Calculated properties

Formula	Space group	Case	Method	Remark	Result	lab value
TiTa5Al2	P-4m2	on the lattice of TiMo5Al2	r2SCAN meta-GGA	-	mean NN distance 2.547 Å; avg. NN distance at the Ta site (14 neighbors) 2.881 Å	-
Ge3 Y1	Cmcm, No. 63	P = 2 GPa	DFT-LDA	-	mean atomic volume 19.1 Å^3/atom	-
PbSi3CGe3	P3m1	-	HSE06 hybrid DFT	doubtful: it includes the strain energy of another functional's geometry	E$_{form}$ 0.35 eV atom⁻¹	-
tellurium (Te)	C2/c, No. 15	-	rev-vdW-DF2	-	calculated density 5.790 g/cm3; mean NN distance 2.840 Å; lattice parameter along the a axis 16.34 Å; lattice constant b 11.02 Å; c-axis lattice parameter 8.672 Å; interaxial angle β in the conventional cell 110.3 degrees	Te (hcp): density 6240 kg/m³